ZrAl$_3$ (I4/mmm, No. 139), cleavage fracture on (110) planes, D023, cleavage bisecting one atomic plane between the two sides, Al-terminated both halves / RPBE on rescaled r²SCAN geometries (remark: not checked against measurements) / Griffith work of fracture after relaxation in a 1×1 in-plane cell (both fracture surfaces together): 2.80 J m⁻²
reaction Ti(CH3)2Cp2* → Ti(cyclo[CCHCHCHCH])(CH3)2(Cp)* + H* on Si-terminated C54-TiSi2(111) precovered with 8.8 Si per nm², supercell area of 1.82 nm² / optB88-vdW//rev-vdW-DF2 (remark: the same calculation in rev-vdW-DF2 missed its lab check on clean surfaces' barriers; the search may have missed a lower arrangement of the layer; the clean surface was searched harder than the layer) / ΔE$_{TS}$ relative to the clean surface (gas-phase reference for both): -0.25 eV
amorphous In-Zn oxide (In:Zn = 2:1), O atom (bonded to 1 In and 3 Zn; 1.97 Å from the defect) at interstitial H (charge +1; as a hydroxyl; nearest metals Zn at 2.4 Å, In at 2.5 Å, In at 2.6 Å, In at 2.7 Å and Zn at 2.8 Å) / LAK on r²SCAN geometries (remark: such values missed their lab check; a learned potential made the glass) / ¹⁷O quadrupolar coupling constant C_Q: -2.04 MHz
elementary step Hf(HBr)NBr$_2$* → HfNBr$_2$* + HBr* on HfN(100) with mixed Hf/N termination / harmonic transition-state theory on r²SCAN+rVV10//rev-vdW-DF2 (remark: the same calculation in rev-vdW-DF2 missed its lab check on barriers; freeing the products takes more than this barrier; a reactant or product has no intact minimum) / log10 of the forward rate coefficient in s⁻¹ at 200 °C: 11.4 / log10 of the forward rate coefficient in s⁻¹ at 300 °C: 11.6 / log10 of the forward rate coefficient in s⁻¹ at 400 °C: 11.7
α-quartz GeO$_2$, pair made of silicon incorporated on the germanium sublattice and hafnium incorporated on the germanium sublattice, charge +1, spin 1/2, about C1 symmetry, nucleus: Hf with 4 O at 1.90 to 2.10 Å, part of the defect, 2.1 Å from the atom with the most spin / DD-PBE0 on HSE06 geometries (remark: HSE06, which gave the structure, may spread the hole too far; the isotropic part lacks core polarization) / ¹⁷⁷Hf isotropic hyperfine parameter a$_{iso}$: -26.4 MHz / ¹⁷⁷Hf anisotropic hyperfine parameter b (A∥ = a + 2b): 1.71 MHz
alpha-Al$_2$O$_3$ (R$\bar{3}$c, No. 167), lithium incorporated on the aluminum sublattice, charge -1, spin 1/2, about C1 symmetry, nucleus: Al with 6 O at 1.86 to 2.01 Å, 2.01 Å from the atom with the most spin / HSE06 / ²⁷Al quadrupolar coupling constant: 4.13 MHz / asymmetry of the EFG tensor: 0.59 / atomic spin population (Voronoi partitioning): -0.006 electrons / N$_s$↑ − N$_s$↓ in the atom's PAW sphere: -0.001 electrons / spin-up minus spin-down p occupation in the atom's PAW sphere: -0.003 electrons / d-orbital spin population in the atom's PAW sphere: -0.002 electrons
wurtzite GaN (P63mc), Ca on Ga's site, charge -1 / HSE06 (partly with r²SCAN force constants) + T-matrix (remark: not checked against measurements; the defect's scattering is probably a little low; a charged defect's resonance can depend on the cell's size) / f$_{res}$,min from the phonon scattering phase shifts, sharp or broad resonance: 4.1 THz
Al vacancy near the interface of pseudomorphic Al$_{0.5}$Ga$_{0.5}$N on GaN(0001), 6.0-Å depth in Al$_{0.5}$Ga$_{0.5}$N relative to interface 2, where Al$_{0.5}$Ga$_{0.5}$N meets the (000$\bar{1}$) N-face of GaN, 4 bonds to N / HSE06 (remark: one site in one model; this method missed its lab check; includes rebonding) / vertical transition level relative to the valence band maximum of GaN, q = -2 → -3: 2.73 eV / reorganisation energy released in charge state -3 after vertical charge transition from -2: 0.83 eV / vertical transition level relative to the valence band maximum of GaN, q = -3 → -2: 1.30 eV / reorganisation energy released in charge state -2 after vertical charge transition from -3: 0.60 eV / ΔQ (-2/-3): 2.3 amu^½ Å
cubic BAs, pair made of carbon incorporated on the arsenic sublattice and carbon incorporated on the arsenic sublattice, charge 0, Cs symmetry, atom: the defect's C with the longer distance to its nearest B, with 3 B as neighbours / r2SCAN (remark: the structure may be metastable in r2SCAN; a nearby empty level may soften the modes too much; further local modes may be missing) / largest wavenumber from the one-atom partial Hessian (rest of the lattice frozen): 734 cm⁻¹ / second-highest vibrational wavenumber from the single-atom partial Hessian (all other atoms frozen): 725 cm⁻¹ / single-atom vibrational frequency in the softest direction with all other atoms frozen: 538 cm⁻¹
free-standing Hf$_{0.5}$Zr$_{0.5}$O$_2$ slab (parent phase: tetragonal P42/nmc, orientation: (101), cation layers: 6), indexed on a 3.6 × 3.6 × 5.2 Å cell, Hf and Zr in alternate planes, bare, 1 Zn for Hf and 1 O vacancy per 45 Å² cell, dopants in the second cation layer / one-shot HSE06 on r²SCAN+rVV10 orbitals and geometries (remark: not checked against measurements; the doped film is only metastable; the k-mesh can miss a band edge) / ionization energy (IE) on the side nearer the dopant atoms: 6.97 eV / ionisation potential of the surface furthest from the dopants: 7.89 eV / electron affinity χ on the dopant side: 1.39 eV / electron affinity (E$_{vac}$ − E$_C$), far face: 2.32 eV / calculated E$_g$ (counting any surface states): 5.57 eV
Cl on N's site beside a vacancy of N in free-standing monolayer h-BN / dielectric-dependent range-separated hybrid r²SCAN (remark: such values missed their lab check) / E(+2/+1) - E$_{VBM}$: -0.14 eV / vacuum-referenced (+2/+1) charge transition level: -7.99 eV / E(+1/0) - E$_{VBM}$: 2.47 eV / vacuum-referenced (+1/0) charge transition level: -5.38 eV / acceptor ionization energy (0/−1): 4.89 eV / vacuum-referenced (0/-1) charge transition level: -2.96 eV
gas-phase reaction Mo(cyclo[CH2CHCHCHCHCHCH])(CO)2 + Si(CH3)(OSiH3)3 → Mo(cyclo[CH2CHCHCHCHCHCH])(Si(OSiH3)3)(CH3)(CO)2, second reactant: a molecular model of a methyl; surface modeled: a low-k organosilicate / ωB97X-D3(BJ) / activation entropy at 298 K and 1 bar relative to the separated reactants on the singlet surface: -238.2 J/(mol K) / ZPE(TS) − ΣZPE(isolated reactants) for the singlet path: 8.0 kJ/mol